First-principles data

the aqueous half-reaction [VO2F(OH)]⁻ + H2O + e⁻ ⇌ [VOF(OH)3]²⁻
functional: ωB97M-V/SMD//B3LYP-D4 with no outer waters and a literature proton hydration energy
remark: this method missed its lab check; the method's mean absolute error on like measurements is 0.49 V
standard potential E° vs. SHE: -0.22 V

Ti-for-Co substitution at the Σ9 (221)[1-10] STGB of fluorite-structured CoSi<sub>2</sub>, 2.36 solute atoms per nm²
functional: LAK + Landauer transport
remark: the same calculation in r2SCAN missed its lab check on pure metals' clean boundaries; the solute changed the boundary's structure; may not be converged
excess specific resistance relative to the clean boundary: 0.4 fΩ m²
ASR (area-specific resistance): 2.45 fΩ m²
average reflection probability R: 66.4 %
Landauer conductance divided by cross-sectional area: 0.2709 ×10¹⁵ S/m²

zinc-blende GaAs (space group F-43m), S on As's site next to interstitial H, in its lowest form at each charge
functional: HSE06
remark: the pair may not be bound
transition level (2+/0) above E<sub>v</sub>: 0.33 eV
∂(ε(+2/0) − E<sub>VBM</sub>)/∂P: -29 meV/GPa
∂(E<sub>CBM</sub> − ε(+2/0))/∂P: 147 meV/GPa

the aqueous cleavage of the Ti-O bond of Ti(OH)3-OTi(OH)3 (a cluster model of TiO2) by HF2⁻ with NH4⁺, 3 further explicit waters, etchant at 1 mol/L, its parts already together, a path on which the metal first binds the new group
functional: ωB97M-V/SMD//B3LYP-D4
remark: this method missed its lab check; B3LYP-D4 and ωB97M-V disagree, so the saddle may be misplaced; the metal has fewer neighbors than in many solids, so may react far more easily than its film; the metal may hold too few waters; ωB97M-V's barriers on metals are below measured ones; forms with a further bridge, which can be much lower, were left out
gas-phase electronic component of the free-energy barrier at 25 °C: 82.6 kJ/mol
continuum solvation contribution to the Gibbs energy of activation at 25 °C: -19.8 kJ/mol
ΔZPVE term in ΔG‡ (25 °C): -2.2 kJ/mol
ΔH‡_thermal (25 °C, excl. ZPE): -3.5 kJ/mol

initially bare Au(111), after adsorbing 10.3 Cl per nm², 0.87 nm² cell
functional: r2SCAN+rVV10
remark: a rebuilt layer, which a real surface needn't reach
Q<sub>Bader</sub> (mean) of added Cl bound to 2 Au: -0.35 e
mean Cl-Au bond length for added Cl bonded to 2 Au: 2.491 Å

OH-terminated m-HfO<sub>2</sub>(-111) (terminal OH: 2.3 nm⁻², bridging OH: 2.3 nm⁻²), surface O atom (bonded to H and Hf, and to Si of the adsorbate; 0.2 Å above the adsorbate-free surface's top heavy atom) beside intact adsorbed SiF2, coverage 0.76 per nm²
functional: HSE06 ΔSCF on r2SCAN+rVV10 geometries
remark: its lab check passed, but had no case like this
O 1s core-level binding energy (CLBE, from the surface's pre-adsorption vacuum level, aligned to one measured peak): 538.22 eV
O 1s binding energy shift relative to the substrate peak: 3.02 eV

the gas-phase dissociative electron attachment e⁻ + Hf(vinyl)(NMe2)3 → Hf(vinyl)(NMe2)2⁻ + NMe2
functional: r2SCAN-D4//ωB97X-D3(BJ)
remark: not checked against measurements
E<sub>th</sub> (thermochemical, 0 K): 3.82 eV

α-AlF<sub>3</sub>(01-12) decorated with a single added AlF<sub>3</sub> unit, ligand transfer F* + Sn(acac)2 → acac* + SnF(acac), which hands acac to the added Al atom (originally bonded to 5 F), 1.92 nm² cell
functional: ωB97M-V//r2SCAN+rVV10
remark: not checked against measurements; the product has a lower form
energy change from the most tightly bound state found to the separated products: 2.72 eV

gaseous SnEt4, name: tetraethyltin
functional: binary-encounter-Bethe (BEB) theory on Hartree-Fock orbitals with an ωB97M-V threshold
remark: this method missed its lab check
maximum of the total ionization cross section σ<sub>ion</sub>(E) for electron collisions: 27.1 Å²

Mo(NH)(CO)<sub>4</sub>* → Mo(NH)(CO)<sub>3</sub>* + CO* on the Mo/N-terminated β-Mo<sub>2</sub>N(001) surface
functional: harmonic transition-state theory on optB88-vdW//rev-vdW-DF2
remark: the same calculation in rev-vdW-DF2 missed its lab check on barriers; an earlier saddle may be higher
log10 of the forward rate constant in s⁻¹ at 200 °C: 11.3
log10 of the forward rate constant in s⁻¹ at 300 °C: 11.4
log10 of the forward rate constant in s⁻¹ at 400 °C: 11.6
log10 of the backward rate constant in site⁻¹ s⁻¹ at 300 °C and unit coverages: 8.3

InAl<sub>3</sub>As<sub>4</sub> (space group P-43m), In-site Hf (HfIn), an ordered alloy
functional: r2SCAN with HSE06 band edges + a polaron self-interaction correction
remark: such peaks were too low in GaN; this method missed its lab check on levels
luminescence band maximum for radiative capture of a hole by the defect with charge 0: 1.55 eV

Ge(100)-2×1 saturated with one OH and one H per dimer (OH groups aligned on one side of the row), band of the N-C stretch of CH2 bonded to C and N (mixed with the C-C stretch of CH3 bonded to C; rock of CH3 bonded to C; 2 modes per cell) at the reacting site after the step O-H* + Hf(NEtMe)4 → O-Hf(NEtMe)3* + HNEtMe, 1.3 nm² cell
functional: PBEsol
remark: the product may have lower forms
bond length averaged over the stretching bonds: 1.454 Å

O vacancy plus H close to the interface between orthorhombic-phase Hf<sub>0.5</sub>Zr<sub>0.5</sub>O<sub>2</sub>(100) and amorphous SiO<sub>2</sub>, 3.0 Å into the orthorhombic Hf0.5Zr0.5O2 from interface 1
functional: HISS
remark: one site in one model; not checked against measurements
dissociation energy for release of a free H atom, defect charge q = +1 in both initial and final states: 3.71 eV
dissociation energy for release of a free H atom, defect charge q = 0 in both initial and final states: 2.95 eV

Ni on Cu sites at the (211) twin boundary in θ-CuAl<sub>2</sub>, one solute atom per 0.74 nm²
functional: r2SCAN
remark: not checked against measurements
min E<sub>seg</sub> vs. substitutional solute in bulk CuAl<sub>2</sub> (E<sub>seg</sub> < 0: segregation favored): -0.18 eV

rutile SnO<sub>2</sub>, Sn-site Mo (MoSn), net spin 0 μB at charge +2 and 1 μB at charge +1
functional: DD-r2SCAN + one-dimensional multiphonon theory with HSE06 coupling
remark: other routes probably dominate; depends on where the coupling is taken; such values missed their lab check badly, and real capture can be far faster
hole capture cross-section σ<sub>p</sub> at 300 K via direct multiphonon emission, defect charge q = +1 before capture: 5.4e-22 cm²

a-GaZnO (Ga:Zn = 1:5), O atom (bonded to 1 Ga and 3 Zn; 2.49 Å from the defect) (the higher in coupling of 2 such) at an O vacancy holding one H (charge +1; as H on metal; the missing O was bonded to 5 Zn; nearest metals Zn at 1.9 Å, Zn at 2.3 Å, Zn at 2.3 Å, Zn at 2.4 Å and Zn at 2.7 Å)
functional: r2SCAN
remark: such values missed their lab check; a learned potential made the glass
oxygen-17 quadrupolar coupling C_Q: -3.05 MHz
electric-field-gradient (EFG) asymmetry η: 0.20

the reactant complex of the gas-phase oxidative addition Rh(Me-amd)(CO)2 + CH3OH → RhH(Me-amd)(CH3O)(CO)2, singlet; Me-amd: N,N'-dimethylacetamidinate
functional: ωB97M-V//ωB97X-D3(BJ)
remark: not checked against measurements
298 K enthalpy referenced to the isolated reactants: -24.4 kJ/mol

Si<sub>30</sub>C<sub>10</sub>O<sub>55</sub>H<sub>30</sub> model of organosilicate glass (SiCOH) with a methyl-to-silicon ratio of 1:3, reaction Si-CH3 + CH3OH → Si-OCH3 + CH4 of one molecule with one Si-CH3 bond, at one 1.84 Å bond picked as typical, with the attacked Si bonded to 3 O and 1 C, and the leaving C to 3 H and 1 Si at angles of 109°, 111° and 112° to the bond
functional: PBE0-D3(BJ) on r2SCAN+rVV10 geometries
remark: the same calculation in r2SCAN+rVV10 missed its lab check on reaction energies; the glass is a bond-switching model
reaction energy ΔE (from the isolated molecule and bare glass, byproduct released as gas, negative if favorable): -1.17 eV

gaseous Cr(CO)4(NMe3)⁺, quartet, cation of: tetracarbonyl(trimethylamine)chromium
functional: PBE0-D3(BJ)//ωB97X-D3(BJ)
remark: a ground state's spin is unsure
electronic energy of the S = 1/2 state relative to the S = 3/2 state: 0.05 eV

vacancy-compensated Mg-doped Hf<sub>0.5</sub>Zr<sub>0.5</sub>O<sub>2</sub> in the antipolar Pbca structure, 3.12% Mg on cation sites, 1.56% V_O on O sites, clamped to the polar phase's (001) plane at +1% biaxial strain, in its own lowest orientation, one quasi-random Zr16Hf15MgO63 cell
functional: r2SCAN+rVV10
unit-cell volume per cation site: 33.54 Å3
mean of the two in-plane normal stresses (positive in tension): 2.9 GPa

bare Nb(110) surface, ordered monolayer of the carboxylic acid C5H10O2 (R-COOH → RCOO* + ½ H2, R = butyl), 4.34 molecules per nm², 1 per cell
functional: r2SCAN+rVV10 on rev-vdW-DF2 geometries
remark: not checked against measurements; a carboxylate has bent over, and binds through its carbon too
grafting energy per molecule from the vapour onto the ungrafted surface (favourable when negative): -3.71 eV

clean Mo(110) surface, band of the symmetric Mo-Si stretch of SiH bonded to three Mo (one mode per cell) at the reacting site after the step SiH4 → SiH3* + H*, 1.1 nm² cell
functional: rev-vdW-DF2
remark: the product may have lower forms
bond length averaged over the stretching bonds: 2.547 Å

MoSi2 (space group I4/mmm), Nb migration by the vacancy mechanism, on Mo's site, paired with a vacancy of Mo
functional: r2SCAN
remark: a structure wasn't relaxed in its final electronic state
Q<sub>Bader</sub>(Nb), lowest-energy state: 0.77 e
μ(Nb) in the lowest-energy state: 0 μ_B
relaxation volume in the lowest-energy state: 0.4 Å3
d<sub>min</sub>(Nb-Si) in the lowest-energy configuration: 2.61 Å
d<sub>min</sub>(Nb-Mo) in the lowest-energy configuration: 3.21 Å

hydroxylated wurtzite ZnO(0001) surface with 5.6 OH per nm² in bridge sites, surface Zn atom (bonded to 4 O; 1.2 Å below the adsorbate-free surface's top heavy atom; one of 3 alike) beside reacted SiHCl3 (split into Cl2HSi (on O) and Cl (on Zn)), coverage 0.92 per nm²
functional: HSE06 ΔSCF on r2SCAN+rVV10 geometries
remark: its lab check passed, but had no case like this; the slab has an unscreened polarization field; the slab's own field lowers the top's lines by roughly 0.2 eV against the substrate's; other products may be lower
Zn 2p3/2 binding energy shift relative to the substrate peak: 0.60 eV